Computed values

The reaction Si-OH + H2S → Si-SH + H2O of one molecule with one Si-OH bond in amorphous SiO2 containing one OH for every six silicon atoms (simulated as Si36O75H6) (local geometry of one site picked for a low-energy final state: 1.62 Å bond from the attacked Si (4 O ligands) to the leaving O (bound to 1 H and 1 Si, 118° apart)) was studied in rev-vdW-DF2 on r2SCAN+rVV10 geometries (remark: not checked against measurements; the glass is a bond-switching model), where its energy of the molecule beside the bond before it reacts (relative to the free gas and the empty glass) equals -0.65 eV. The reaction Si-Si + NH3 → Si-NH2 + H-Si of one molecule with one Si-Si bond in Si-rich a-SiN:H with 13 at.% H (Si52N56H16 model) (representative site, bond length 2.34 Å, first shell of attacked Si: 3 N + 1 Si, first shell of leaving Si: 2 N + 2 Si at 98°, 118°, 121° to the bond) was studied in r2SCAN+rVV10 (remark: not checked against measurements; the glass is a bond-switching model; other bonds change too), where its energy of the molecule beside the bond before it reacts (relative to the free gas and the empty glass) equals 1.03 eV. The reaction Si-N + H2 → Si-H + H-N of one molecule with one Si-N bond in Hf2Si2O5N2 glass (single site selected for low ETS, d(Si–N) = 1.71 Å, attacked Si bonded to 2 O + 2 N, leaving N to 1 Si + 3 Hf at θ = 84°, 123°, 134° from this bond) was studied in r2SCAN+rVV10 (remark: not checked against measurements; a learned potential made the glass; the search is unsure in glasses with a metal), where its energy of the molecule beside the bond before it reacts (relative to the free gas and the empty glass) equals 0.07 eV. The reaction Si-C + CH3OH → Si-OCH3 + H-C of one molecule with one Si-C bond in amorphous SiOCN with 11% H (modelled as Si40O40N18C10H14) (at one 1.91 Å bond picked for a low transition state, with the attacked Si bonded to 1 O and 3 C, and the leaving C to 4 Si at angles of 106°, 107° and 122° to the bond) was studied in r2SCAN+rVV10 (remark: not checked against measurements; the glass is a bond-switching model), where its energy of the molecule beside the bond before it reacts (relative to the free gas and the empty glass) equals -0.63 eV. The reaction B-N + H2S → B-SH + H-N of one molecule with one B-N bond in sp²-bonded amorphous BN (attack on the B of one BN3 unit, at a 1.48 Å bond selected for a low-lying TS and product, leaving N shared by 3 B at 102° and 143° to that bond) was studied in r2SCAN on r2SCAN+rVV10 geometries (remark: not checked against measurements; the glass is a bond-switching model), where its energy of the molecule beside the bond before it reacts (relative to the free gas and the empty glass) equals -0.12 eV. The reaction Mg-O + HF → Mg-F + H-O of one molecule with one Mg-O bond in amorphous MgAl2O4 (at one 2.01 Å bond picked for a low transition state, with the attacked Mg bonded to 5 O, and the leaving O to 2 Al and 1 Mg at angles of 98° and 151° to the bond) was studied in PBE0-D3(BJ) on r2SCAN+rVV10 geometries (remark: not checked against measurements; a learned potential made the glass; other bonds change too; the search is unsure in glasses with a metal), where its energy of the molecule beside the bond before it reacts (relative to the free gas and the empty glass) equals -0.48 eV. Within PBE0-D3(BJ) on r2SCAN+rVV10 geometries, the reaction Al-O + H2 → Al-H + H-O of one molecule with one Al-O bond in LaAlO3 glass (at a representative 1.81 Å Al–O bond, with the attacked Al coordinated by 5 O, and the leaving O by 2 Al and 1 La at 114° and 125° to that bond) (remark: not checked against measurements; a learned potential made the glass; other bonds change too; the search is unsure in glasses with a metal) is found to have an energy of the molecule beside the bond before it reacts (relative to the free gas and the empty glass) of 0.82 eV. The reaction Zr-O + NH3 → Zr-NH2 + H-O of one molecule with one Zr-O bond in ZrSiO4 glass (representative scissile bond of 1.99 Å, attacked Zr center 6-fold coordinated by O, departing O 3-fold by Zr, angled 107° and 119° from that bond) was studied in r2SCAN on r2SCAN+rVV10 geometries (remark: not checked against measurements; a learned potential made the glass; other bonds change too; the search is unsure in glasses with a metal), where its energy of the molecule beside the bond before it reacts (relative to the free gas and the empty glass) equals 0.45 eV.